r²SCAN+rVV10 predicts that a surface Si atom (bonded to 3 N, and to O of the adsorbate; 1.2 Å below the adsorbate-free surface's top heavy atom) beside reacted Hf(OMe)4 (turned into C4H12FHfO4 (with F from the slab, on Si)) on β-Si3N4(0001) with 6.0 F and 6.0 NH per nm² (coverage 0.67 per nm²) (remark: other products may be lower) has a minimum Si–N bond length of 1.70 Å, a largest bonded Si–N distance of 1.73 Å and a Si–O bond length to the adsorbate of 1.67 Å.